First-principles data

Formula, Symmetry, Functional, Remark, Energy of mixing from PtNiCu2 and PtNiRu2 in the P4mm structure [meV/atom]
RuCuNiPt, "Imm2, #44", r2SCAN-L, doubtful: it includes the strain energy of another functional's geometry, 122.0